Computed values

1. Y3Si5 on Si(001), with segregated Au: r2SCAN with HSE06 band edges (remark: this method failed its lab check) electron barrier 0.29 eV, hole barrier 0.83 eV
2. CuAl/InGaP2(110) metal-semiconductor junction: r2SCAN with HSE06 band edges (remark: this method failed its lab check) electron barrier 0.82 eV, hole barrier 0.91 eV
3. TiN(001) on SiO2(100) (rutile structure): r2SCAN+rVV10 with HSE06 band edges electron barrier 1.54 eV
4. TiAl2/In2AsP(001) metal-semiconductor junction: r2SCAN with HSE06 band edges (remark: this method failed its lab check) electron barrier -0.05 eV, hole barrier 0.80 eV
5. film of Pt(001) on TiO2(101) (rutile type): r2SCAN+rVV10 with HSE06 band edges electron barrier 1.03 eV; vs expt.: Pt on TiO2 (rutile): Schottky barrier for electrons = 0.5 eV (n-type, in air)
6. orthorhombic NiSi(001) on tetragonal CoF2(110): r2SCAN+rVV10 with HSE06 band edges (remark: this method failed a lab check: a barrier's change between two metals on one substrate) electron barrier 2.33 eV, hole barrier 2.63 eV
7. ML α-In2Se3 (tetrahedral In down) supported on PdBi2: r2SCAN+rVV10 with HSE06 band edges (remark: this method failed a lab check: a barrier's change between two contacts, against spectra) electron barrier 0.158 eV, hole barrier 1.379 eV
8. Pt3In/diamond(100) metal-semiconductor junction: r2SCAN with HSE06 band edges (remark: this method failed its lab check) electron barrier 4.47 eV, hole barrier 0.83 eV
9. Ag3In/AlGaN2(000-1) metal-semiconductor junction: r2SCAN with HSE06 band edges (remark: this method failed its lab check) electron barrier 2.84 eV, hole barrier 1.34 eV
10. ML SnSe2 supported on AuAl2(111): r2SCAN+rVV10 with HSE06 band edges (remark: the sheet didn't stay whole; this method failed a lab check: a barrier's change between two contacts, against spectra) electron barrier 0.077 eV, hole barrier 1.358 eV
11. a-Y0.7Mg0.3O1.35/GaN heterojunction: r2SCAN with hybrid band edges (remark: a learned potential made the glass; this method failed a lab check: barrier for electrons) electron barrier 1.364 eV
12. CaAg/Ge(100) metal-semiconductor junction: r2SCAN with HSE06 band edges (remark: this method failed its lab check) electron barrier 0.28 eV, hole barrier 0.37 eV
13. RhPb/ZnO(0001) metal-semiconductor junction: r2SCAN with HSE06 band edges (remark: this method failed its lab check) electron barrier -0.85 eV, hole barrier 3.35 eV
14. PtZn on β-Ga2O3(001): r2SCAN with HSE06 band edges (remark: this method failed its lab check) electron barrier 1.31 eV, hole barrier 2.88 eV
15. TaB2/Ge(110) metal-semiconductor junction: r2SCAN with HSE06 band edges (remark: this method failed its lab check) electron barrier 0.44 eV, hole barrier 0.21 eV
16. hexagonal LaGa2(10-11) on tetragonal MgSiAs2(100): r2SCAN+rVV10 with HSE06 band edges (remark: this method failed a lab check: a barrier's change between two metals on one substrate) electron barrier 0.86 eV, hole barrier 0.89 eV
17. Pm-3m AuZn(100) on R-3m BaSiF6(10-10): r2SCAN+rVV10 with HSE06 band edges (remark: this method failed a lab check: a barrier's change between two metals on one substrate) electron barrier 3.61 eV, hole barrier 6.71 eV
18. orthorhombic TaB(001) on tetragonal InGaSb2(100) [zincblende (110)]: r2SCAN+rVV10 with HSE06 band edges (remark: this method failed a lab check: a barrier's change between two metals on one substrate) electron barrier 0.37 eV, hole barrier -0.26 eV
19. Fd-3m Ti2C(100) on P63/mmc LaSeF(10-10): r2SCAN+rVV10 with HSE06 band edges (remark: this method failed a lab check: a barrier's change between two metals on one substrate) electron barrier -0.19 eV, hole barrier 2.64 eV
20. Lu/InGaP2(001) metal-semiconductor junction: r2SCAN with HSE06 band edges (remark: this method failed a lab check: a barrier's change between two contacts on one III–V crystal; this method failed a lab check: a barrier's change between two nitrides or other such compounds on Si or Ge) electron barrier 0.48 eV, hole barrier 1.25 eV
21. Pb/BAs(001) metal-semiconductor junction: r2SCAN with HSE06 band edges (remark: this method failed a lab check: a barrier's change between two contacts on one III–V crystal; this method failed a lab check: a barrier's change between two nitrides or other such compounds on Si or Ge) electron barrier 1.42 eV, hole barrier 0.34 eV
22. H as an interstitial at the interface of TiC(111) on 4H-SiC(000-1), 3.05×10¹⁴ per cm²: DFT (r2SCAN) (remark: the cell has a built-in field; a lone dopant may differ; an idealized interface; this method failed its lab check on Si and Ge) electron barrier 0.49 eV, hole barrier 2.11 eV
23. NiAl/6H-SiC(000-1) metal-semiconductor junction: r2SCAN with HSE06 band edges (remark: this method failed its lab check) electron barrier 1.07 eV, hole barrier 1.84 eV; vs expt.: NiAl on SiC (6H): Schottky barrier for holes = 1.37 eV (p-type, I-V)
24. film of Ni(111) on scheelite-structured BaWO4(001): r2SCAN+rVV10 with HSE06 band edges electron barrier 2.25 eV